DFT results

Q: What does HSE06 give for a N_i center in ordered In0.75Al0.25As (P-43m) (ordered alloy) (remark: a lower state may be missing; a charge may not be stable; this method missed its lab check)?
A: The lowest stable charge is -1 e.